transition state in the aqueous cleavage of the Ge-H bond of GeH(GeH3)2-H (a cluster model of germanium) by water (helped by NH3), 3 further explicit waters, etchant at 1 mol/L, direct path with no adduct; at this point: Ge-O forms, Ge-H breaks and H transfer | B3LYP-D4/C-PCM | distance between the central Ge and the leaving H 2.021 Å | imaginary-mode frequency ν<sub>i</sub> (magnitude) 1285 cm⁻¹ | incipient Ge–O bond length 1.982 Å | forming bond–leaving group bond angle 174 deg
gaseous GeH2MeCl, name: chloro(methyl)germane | ωB97X-D3(BJ) | Ge–H distance (center to ligand) 1.532 Å | distance between the germanium and carbon atoms 1.938 Å | distance between the germanium and chlorine atoms 2.161 Å | C–Ge–Cl angle 107 deg | C–Ge–H angle 113 deg | Cl–Ge–H angle 106 deg
first intermediate in the aqueous cleavage of the Ge-H bond of GeH(GeH3)2-H (a cluster model of germanium) by OH⁻, 2 further explicit waters, etchant at 1 mol/L, associative path; at this point: adduct | B3LYP-D4/C-PCM | distance between the central Ge and the leaving H 1.540 Å | internuclear separation R(Ge–O) of the new bond 1.949 Å | ∠(new bond, bond to LG) 98 deg
gaseous GeHBr2⁻, singlet, anion of: dibromogermyl radical | ωB97X-D3(BJ) | distance between the germanium and hydrogen atoms 1.597 Å | Ge–Br distance (center to ligand) 2.472 Å | Br–Ge–Br angle 99 deg | Br–Ge–H angle 92 deg